Computed values

Crystal, Theory, Remark, Result
isolated W adatom on Cu(111) with 25% In in the top layer, transition-state theory on r²SCAN+rVV10, "not checked against measurements; the adatom is metastable, as it's lower once it enters or rearranges the surface; functionals disagree on its spin; the added element's arrangement is assumed", single-path hopping rate in the most favourable direction at 25 °C 44 s⁻¹; single-path hopping rate in the most favourable direction at 100 °C 6000 s⁻¹; single-path hopping rate in the most favourable direction at 250 °C 1.6e+06 s⁻¹; single-path hopping rate in the most favourable direction at 400 °C 3.6e+07 s⁻¹
lone Mn ad-atom on Ru(0001), transition-state theory on PBEsol with r²SCAN+rVV10's prefactor, the same calculation in r2SCAN+rVV10 missed its lab check on barriers, single-path hopping rate in the most favourable direction at 25 °C 7.3e+08 s⁻¹; single-path hopping rate in the most favourable direction at 100 °C 3.7e+09 s⁻¹; single-path hopping rate in the most favourable direction at 250 °C 2.3e+10 s⁻¹; single-path hopping rate in the most favourable direction at 400 °C 6.3e+10 s⁻¹
isolated Cu adatom on Ta(110) with 25% In in the top layer, transition-state theory on RPBE with r²SCAN+rVV10's prefactor, not checked against measurements; the added element's arrangement is assumed, single-path hopping rate in the most favourable direction at 25 °C 3.5 s⁻¹; single-path hopping rate in the most favourable direction at 100 °C 820 s⁻¹; single-path hopping rate in the most favourable direction at 250 °C 420000 s⁻¹; single-path hopping rate in the most favourable direction at 400 °C 1.3e+07 s⁻¹
lone Mo adatom on two epitaxial Cu monolayers strained to the in-plane lattice of the underlying Ir(111), transition-state theory on RPBE with r²SCAN+rVV10's prefactor, "not checked against measurements; the adatom is metastable, as it's lower once it enters or rearranges the surface; functionals disagree on its spin; the added element's arrangement is assumed; only a scale, as the barrier is under 3 kT", single-path hopping rate in the most favourable direction at 25 °C 2.7e+12 s⁻¹; single-path hopping rate in the most favourable direction at 100 °C 2.9e+12 s⁻¹; single-path hopping rate in the most favourable direction at 250 °C 3.1e+12 s⁻¹; single-path hopping rate in the most favourable direction at 400 °C 3.2e+12 s⁻¹
"isolated N adatom on the clean, Ti-terminated TiN(111) surface", transition-state theory on rev-vdW-DF2, the same calculation in r2SCAN+rVV10 missed its lab check on barriers; the program warned about an electronic state, single-path hopping rate in the most favourable direction at 25 °C 0.13 s⁻¹; single-path hopping rate in the most favourable direction at 100 °C 79 s⁻¹; single-path hopping rate in the most favourable direction at 250 °C 120000 s⁻¹; single-path hopping rate in the most favourable direction at 400 °C 6.8e+06 s⁻¹
single Mo atom adsorbed on a pseudomorphic Ag single layer on Mo(110), transition-state theory on RPBE with r²SCAN+rVV10's prefactor, "not checked against measurements; the clean slab's structure differs between functionals; the added element's arrangement is assumed; only a scale, as the barrier is under 3 kT", single-path hopping rate in the most favourable direction at 400 °C 8.8e+10 s⁻¹
single tungsten adatom on W(110) under a 3% biaxial tensile strain, transition-state theory on r²SCAN+rVV10, not checked against measurements, single-path hopping rate in the most favourable direction at 25 °C 1.3e-05 s⁻¹; single-path hopping rate in the most favourable direction at 100 °C 0.035 s⁻¹; single-path hopping rate in the most favourable direction at 250 °C 290 s⁻¹; single-path hopping rate in the most favourable direction at 400 °C 42000 s⁻¹
a single V adatom on Co(0001), transition-state theory on r²SCAN+rVV10 with RPBE's prefactor, this method missed its lab check on barriers; functionals disagree on its spin, single-path hopping rate in the most favourable direction at 25 °C 3.9e+10 s⁻¹; single-path hopping rate in the most favourable direction at 100 °C 9.5e+10 s⁻¹